the reaction C2H2* → 2 CH* on N/Ti-terminated TiN(100) / harmonic transition-state theory on optB88-vdW//rev-vdW-DF2 (remark: the same calculation in rev-vdW-DF2 missed its lab check on barriers) / log10 of the forward rate constant in s⁻¹ at 200 °C -3.1 / log10 of the forward rate constant in s⁻¹ at 300 °C -0.4 / log10 of the forward rate constant in s⁻¹ at 400 °C 1.6 / log10 of the reverse reaction rate per site in s⁻¹ at unit coverages and 300 °C 8.6 / log10 of the reaction probability per gas-surface collision at 300 °C -11.7
SiHCH3(ads) → CH3(ads) + SiH(ads) on W(110) / RPBE//rev-vdW-DF2 (remark: not checked against measurements) / reaction energy relative to isolated adsorbed species, without coadsorbate interactions 0.19 eV
formation of the F⁺ fragment ion from gaseous SiFCl3⁺ by neutral loss of SiCl3 / ωB97M-V//ωB97X-D3(BJ) (remark: not checked against measurements) / ΔE of dissociation at 0 K 12.44 eV
aqueous Si–N cleavage in a silicon nitride cluster model (ring SiF2NH(SiH2NH)2, site SiF2-NH, etching species OH⁻), extra explicit waters: 3, etchant: 1 M, mechanism: associative / B3LYP-D4/C-PCM (remark: this method missed its lab check; ωB97M-V's Si-N barriers are far below those from measured etch rates) / Gibbs free energy increase at 25 °C between the two points that define the ωB97M-V barrier 58.2 kJ/mol